BAs (space group F-43m), interstitial Be at the B core of the 90° Shockley partial, Burgers vector 1/6⟨112⟩, line along ⟨110⟩, glide plane (111), core structure: glide set, with the double-period reconstruction, one defect per 13.5 Å of line; DFT-r2SCAN; nearest-neighbour distance of Be in the bulk, charge state +2: 2.07 Å; Löwdin charge of Be in the bulk, charge state +2: 1.60 e
SiC (space group P63mc), Be on Si's site at the C core of the basal 30° Shockley partial, 4H polytype, Burgers vector 1/3⟨1-100⟩, line along ⟨11-20⟩, glide plane (0001), core structure: glide set, with its core atoms paired along the line, one defect per 12.3 Å of line; DFT-r2SCAN; shortest bond length of Be at the dislocation core in the -1 charge state: 1.78 Å; Löwdin charge on Be at the dislocation core in charge state -1: 1.49 e; m$_{Hirshfeld}$(Be) at the dislocation core, q = -1: 0.03 μB; distance r from the core center, most stable site, charge state -1: 1.8 Å; excess Voronoi volume, in the undecorated dislocation core, of the lowest-energy site for defect charge -1: 11.6 %